Calculated properties

HSE06 ΔSCF on r2SCAN+rVV10 geometries gives an N atom (bonded to 2 C, and to Al of the surface) of intact adsorbed pyridine on Al2O3 (amorphous, bare surface) (surface coverage 0.90 nm⁻²) (remark: not checked against measurements; one small patch, and a learned potential made the glass; a bond of the surface opens; less sure, as electrons probably drifted into a level that the hole pulls down) a core-level N 1s binding-energy shift (relative to N bonded to 2 C in gaseous pyridine) of 2.24 eV.
RPBE ΔSCF on r2SCAN+rVV10 geometries predicts that a C atom (in CH3N; bonded to 3 H and N) of the adsorbed product of the step NMe2* → NMe* + CH3* (earlier: NMe2 is adsorbed alone) on pristine tungsten (110) substrate (surface coverage 0.88 nm⁻²) (remark: not checked against measurements; the product may have lower forms) has a core-level C 1s binding-energy shift (relative to C bonded to 3 H and N in gaseous HNMe2, after adding the adsorbate-free surface's work function) of -1.43 eV.
HSE06 gives Hf on Al's site next to interstitial H in wurtzite AlN (P63mc) (charge -1, spin 1/2, about C1 symmetry, nucleus: H with 2 Al at 1.80 to 1.81 Å and 1 Hf at 1.86 Å, part of the defect, 1.86 Å from the atom with the most spin) an isotropic ¹H hyperfine coupling a of -2.95 MHz, an axial ¹H hyperfine coupling b (A∥ = a + 2b) of 2.79 MHz, a net spin on the atom (in its Voronoi cell) of 0.004 electrons and a net s spin on the atom (in its PAW sphere) of -0.001 electrons.
r2SCAN+rVV10 predicts that F-covered Au(100) at a coverage of 8.9 F atoms/nm², starting from the clean surface (simulation cell with a 1.34 nm² cross-section parallel to the surface) (remark: a rebuilt layer, which a real surface needn't reach; from a provisional projection) has a mean F-Au ICOHP (added F bonded to 2 Au) of -1.59 eV and a mean F-Au bond order ICOBI (added F bonded to 2 Au) of 0.21.
BEEF-vdW on rev-vdW-DF2 geometries gives an ordered monolayer of the phosphonic acid C12H11O3P (R-PO(OH)2 → RPO3H* + ½ H2, R = biphenyl-4-yl) on pristine (111) facet of Ag (3.47 molecules/nm², 1 per cell) (remark: this kind of calculation missed its lab check; such changes were mostly too negative) a change in work function on coating of -0.45 eV.
r2SCAN+rVV10 predicts that single Cd atom on freestanding 1T-ZrS2 monolayer with one S vacancy in the top S layer (remark: not checked against measurements; assumes that the spin changes freely) has a barrier to pass through the sheet from where it lands (from above) of 3.17 eV and a barrier to pass through the sheet from where it lands (from below) of 2.20 eV.
HISS gives an O-decorated As vacancy near the Al2O3 interface on the As-terminated In0.5Ga0.5As(001) surface (distance from interface 1 1.1 Å, within In0.5Ga0.5As, upper (001) face ending in As and adjoining Al2O3) (remark: one site in one model; one charge is only metastable; the same calculation in HSE06 missed its lab check) a transition level above valence band of In0.5Ga0.5As (+1/0) of 1.22 eV.
rev-vdW-DF2 predicts that the reaction AlH3(N(CH3)3)* → AlH2(N(CH3)3)* + H* on Mo(110) precovered with 2.3 (Cp) per nm² (1.75 nm² of surface per periodic cell) (remark: this method missed its lab check on clean surfaces' barriers; it may split as it lands) has an activation barrier from the adsorbed reactant of 0.12 eV.
CCSD(T)//ωB97X-D3(BJ) predicts that the gas-phase dissociation AsMe2(NHtBu) → AsMe(NHtBu) + CH3 (remark: not checked against measurements) has a bond dissociation energy at 0 K of 2.62 eV.
HSE06 on r2SCAN+rVV10 geometries predicts that monoclinic ZrO2 (P21/c) alloyed with Sn at 6.25% of the metal sites (epitaxially strained to the (001) plane of the polar phase at 0% biaxial strain, in its own lowest-energy orientation, single Zr30Sn2O64 SQS) (remark: not checked against measurements) has a computed band gap (counting any defect levels) of 5.1 eV.
HSE06 at r2SCAN's lattice predicts that N on O's site next to N on O's site in rutile SnO2 (P42/mnm) (charge -1, Cs but nearly C2h symmetry, local vibrational mode: the 2nd highest of 2, mainly a stretch of Sn-N) (remark: its lab check passed, but had no case like this; may lie within the host's longitudinal optical band) has a harmonic wavenumber of 778 cm-1.
PBEsol gives an ordered alloy with Mg on 1 of 8 Ga sites in GaN (P63mc) (wurtzite structure, neutral Ga7MgN8 cell of symmetry P3m1, in tension along [0001], other stresses relaxed) a true tensile stress (at 1% tensile strain) of 2.67 GPa, a true tensile stress (at 2.5% tensile strain) of 6.80 GPa, a true tensile stress (at 5% tensile strain) of 13.8 GPa, a true tensile stress (at 7.5% tensile strain) of 20.7 GPa, a true tensile stress (at 10% tensile strain) of 26.5 GPa and a true tensile stress (at 12.5% tensile strain) of 30.7 GPa.